ωB97M-V//ωB97X-D3(BJ) predicts that gaseous WO2Cl2 (name: dichlorodioxotungsten) has a ΔE_relax (cation, neutral geometry → cation geometry) of -0.29 eV and a negative-ion energy change on relaxing from the neutral's geometry of -0.64 eV.
HSE06 ΔSCF on r2SCAN geometries predicts that an O atom (neighbours Ga at 1.82 Å (which has 4 O), Zn at 1.88 Å (3 O), In at 2.54 Å (4 O); 3.37 Å from the defect) at an O vacancy (charge 0; the missing O was bonded to 2 In and 1 Ga; nearest metals In at 1.5 Å, Ga at 1.9 Å, Zn at 3.0 Å, In at 3.1 Å and Ga at 3.4 Å) in InGaZnO4 (amorphous, low density, 4.75 g/cm³) (remark: not checked against measurements; a learned potential made the glass; includes a lasting rearrangement of the glass) has an O 1s core-level binding energy shift relative to the O average in the defect-free film of -0.56 eV.